Task: estimate the BEEF-vdW result for Mo7W [Fm-3m, cubic].
Answer: DOS within ~0.2 eV of E_F 1.325 states/eV per atom

Q: What does v2-sregTM give for CuIrMnZn [F-43m, cubic] (remark: not the ground state)?
A: The DOS within ~0.2 eV of E_F is 0.477 states/eV per atom, the average electron speed at the Fermi level is 5.188 10⁵ m/s, the spin polarisation near the Fermi level is -12.47 % and the largest on-site spin moment is 3.463 Bohr magnetons.

Q: What does MS-PBEl give for Zn2GaAl [Pmma]?
A: The DOS within ~0.2 eV of E_F is 0.288 states/eV per atom.

Task: estimate the r2SCAN+SOC result for As2Ga5NSb2 [R3m, rhombohedral].
Answer: DOS within ~0.2 eV of E_F 0.108 states/eV per atom